Simulation summary

Calculations on an isolated neutral He–F atom pair (for the lowest-energy unrestricted determinant found) with scalar-relativistic r2SCAN yield an expectation value of S² (2 Å apart) of 0.75 and an expectation value of S² (2.2 Å apart) of 0.75.
Calculations on a Si substitutional on Hf (Si_Hf) in m-hafnium dioxide (charge +1, spin 1/2, about C1 symmetry, nucleus: O with 3 Hf at 2.07 to 2.15 Å, 4.2 Å from the atom with the most spin) with r2SCAN on HSE06 geometries yield a quadrupole coupling eQVzz/h of ¹⁷O of -1.20 MHz and a net spin on the atom (in its Voronoi cell) of 0.015 electrons.